Calculated properties

Sn2FeNbO6 in P4/mmm
functional: HSE03
maximum local spin moment: 4.233 μ_B

monoclinic AlFe6Cr5O16 in Cm
functional: PBE+U
maximum local spin moment: 4.280 μ_B

monoclinic ordered MnS0.5Se0.5 in C2/m, -0.8% [001] uniaxial strain
functional: DFT-PBEsol
maximum local spin moment: 4.038 μ_B
strain energy Es: 0.378 meV/atom
uniaxial stress (+ tensile, − compressive): -0.809 GPa

trigonal Cr5Y3GeO14 in P3
functional: PBE+U
maximum local spin moment: 2.960 μ_B

double perovskite WCuBa2O6
functional: DFT-r2SCAN
maximum local spin moment: 0.693 μ_B

cubic CoLaO3
functional: WC
remark: doubtful
maximum local spin moment: 1.394 μ_B

tetragonal Ni3Pt3FeMn in P-4m2, in the MnFeCo3Ni3 lattice
functional: DFT-PBEsol
maximum local spin moment: 2.737 μ_B

rhombohedral Ni3Pt3Mg8Si2 in R32
functional: DFT-PBE
maximum local spin moment: 0.000 μ_B